First-principles data

Mn3Al2B2 (Cmmm), neutral Mn vacancy (6-fold site), 35-atom cell, from the pure elements
functional: PBEsol
formation energy: 1.52 eV

RhAuCu2 (P4/mmm), neutral Rh on the Au site (Rh(Au)), 32-atom supercell, referenced to the pure elements
functional: SG4
remark: doubtful: it includes the strain energy of another functional's geometry
formation energy: 0.72 eV

Ba2AuTe2F2 (P-4m2), neutral F monovacancy (V(F)) (site 2 of 2), 28-atom supercell, referenced to the pure elements
functional: LDA
remark: doubtful: it includes the strain energy of another functional's geometry
formation energy: 5.16 eV

Mg3CdZn4O8 (P3m1), neutral O monovacancy (V(O)) (site 6 of 8), 48-atom supercell, referenced to the pure elements
functional: r2SCAN
formation energy: 5.08 eV

Ge5Si2C (Cmm2), neutral Ge monovacancy (V(Ge)) (site 3 of 3), 32-atom supercell, referenced to the pure elements
functional: r²SCAN+SOC
remark: doubtful: it includes the strain energy of another functional's geometry
formation energy: 1.93 eV

Si4C3Ge (Amm2), neutral Ge monovacancy (V(Ge)), 32-atom supercell, referenced to the pure elements
functional: r²SCAN+D3(BJ)
remark: doubtful: it includes the strain energy of another functional's geometry
formation energy: -0.74 eV

YAg6Al4 (P-6m2), neutral H at an interstitial site (H(i)), 33-atom supercell, referenced to the pure elements
functional: r2SCAN
formation energy: 0.48 eV

Ga4NP2As (P-4m2), neutral Ga on the As site (Ga(As)), 32-atom supercell, referenced to the pure elements
functional: PBEsol+D3
remark: doubtful: it includes the strain energy of another functional's geometry
formation energy: 1.55 eV

NbCrN (P4/nmm), neutral N self-interstitial (N(i)), 24-atom supercell, referenced to the pure elements
functional: MACE-MPA-0 (machine-learned potential)
formation energy: -0.55 eV

Sn6GeSi3 (R3m), neutral Si vacancy (next to 3 Si and 1 Sn), 30-atom cell, from the pure elements
functional: r2SCAN
formation energy: 1.87 eV

FeNi3B2 (C2), neutral B monovacancy (V(B)) (next to 2 B, 4 Fe and 4 Ni), 36-atom supercell, referenced to the pure elements
functional: HSE06
remark: doubtful: it includes the strain energy of another functional's geometry
formation energy: 0.54 eV

Ge5Si (C2), neutral Cu at an interstitial site (Cu(i)), supercell of 48 atoms, under silicon-rich conditions
functional: PET-OMat-S (machine-learned potential)
formation energy: 0.48 eV

TaMoCo4Pt2 (Amm2), neutral Ta on the Pt site (Ta(Pt)) (site 1 of 2), 32-atom supercell, referenced to the pure elements
functional: r²SCAN+rVV10
remark: doubtful: it includes the strain energy of another functional's geometry
formation energy: 1.81 eV

ScAlN2 (Pmc21), neutral Al vacancy, 32-atom cell, from the pure elements
functional: PBEsol
formation energy: 6.90 eV

RuCu3Zn4 (P4/mmm), neutral Zn monovacancy (V(Zn)), 32-atom supercell, referenced to the pure elements
functional: r²SCAN+SOC
remark: doubtful: it includes the strain energy of another functional's geometry
formation energy: 1.51 eV

InGaSe3 (C2/m), neutral Se monovacancy (V(Se)) (4-fold site), 30-atom supercell, referenced to the pure elements
functional: HSE06+D3(BJ)
remark: doubtful: it includes the strain energy of another functional's geometry
formation energy: 2.36 eV

Ca2Cu4Zn3Al (P-4m2), neutral Zn monovacancy (V(Zn)) (5-fold site), 30-atom supercell, referenced to the pure elements
functional: r2SCAN
remark: doubtful
formation energy: 0.99 eV

ordered AlP0.5As0.5 (R3m), neutral Al on the P site (Al(P)) (site 2 of 4), 48-atom supercell, referenced to the pure elements
functional: r2SCAN
formation energy: 4.56 eV

Sc3InAl4N8 (Pm), neutral Al monovacancy (V(Al)) (site 3 of 4), 48-atom supercell, referenced to the pure elements
functional: SevenNet-0 (machine-learned potential)
formation energy: 7.27 eV

SrI2-type europium(II) iodide, neutral I monovacancy (V(I)) (3-fold site), supercell of 24 atoms, under iodine-rich conditions
functional: PET-OMat-S+D3(BJ) (machine-learned potential)
formation energy: 3.82 eV

Sc2In2GaN5 (R-3m), neutral Ga on the Sc site (Ga(Sc)), 30-atom supercell, referenced to the pure elements
functional: PET-OMAD-S (machine-learned potential)
formation energy: 4.08 eV

Ti2N2O (P1), neutral O monovacancy (V(O)) (site 1 of 3), 30-atom supercell, referenced to the pure elements
functional: LDA
remark: doubtful: it includes the strain energy of another functional's geometry
formation energy: 4.77 eV

GaAlPAs (P3m1), neutral As on the Al site (As(Al)), 36-atom supercell, referenced to the pure elements
functional: SevenNet-l3i5 (machine-learned potential)
formation energy: 1.84 eV

ordered Cd0.625Zn0.375Se (Cm), neutral Zn monovacancy (V(Zn)) (site 2 of 3), 32-atom supercell, referenced to the pure elements
functional: r2SCAN
formation energy: 3.61 eV